Computed values

Q: What does PBE+D3(BJ) give for HfSSe [P3m1]?
A: The cell length a is 3.660 Å, the lattice constant c is 5.913 Å, the density ρ is 7.009 g/cm³, the mean nearest-neighbour (NN) spacing is 2.583 Å and the average interlayer spacing is 5.913 Å.

Task: estimate the r2SCAN result for Co3NiSi8 [Pm-3m].
Answer: cell length a 5.322 Å

Q: What does PBE give for CSi5 [C2/m]?
A: The cell length a is 6.204 Å, the length of lattice vector b is 10.93 Å, the lattice constant c is 6.149 Å and the conventional unit cell angle β is 108.3 °.

Q: What does PBEsol give for InGaAlSb3 [Imm2]?
A: The cell length a is 4.430 Å, the length of lattice vector b is 4.437 Å, the lattice constant c is 18.78 Å, the density ρ is 5.190 g/cm³, the mean nearest-neighbour (NN) spacing is 2.692 Å and the shortest interatomic distance is 2.666 Å.

Measurements on BaZrO3 (cubic perovskite, Pm-3m) find a density of 6.23 g/cm³ (theoretical density).
Task: estimate the r2SCAN result for barium zirconium oxide (BaZrO3) [I4/mcm].
Answer: cell length a 5.947 Å, lattice constant c 8.415 Å, density ρ 6.172 g/cm³, mean nearest-neighbour (NN) spacing 2.267 Å and mean nearest-neighbour (NN) distance of barium for a coordination number of 12 2.974 Å

Q: What does PBEsol give for magnesium incorporated on the indium sublattice in antiperovskite CInTi3 [Pm-3m] (x_Mg = 12.5%)?
A: The cell length a is 4.202 Å, the average distance from the dopant site to its 12 nearest neighbors is 2.983 Å and the relative variation of the volume per atom is 0.129 %.

Task: estimate the PBEsol result for zinc incorporated on the copper sublattice (next to 4 Co, 4 Cu and 4 Fe) in Fe-Co-Cu compound Fe2Co3Cu3 [P4mm] (x_Zn = 8.33%).
Answer: cell length a 3.565 Å, lattice constant c 6.927 Å, average distance from the dopant site to its 12 nearest neighbors 2.515 Å and relative variation of the volume per atom 0.205 %

Q: What does PBEsol give for Ge3N8Si3 [Cc]?
A: The cell length a is 8.028 Å, the length of lattice vector b is 13.77 Å, the lattice constant c is 5.796 Å and the conventional unit cell angle β is 90.48 °.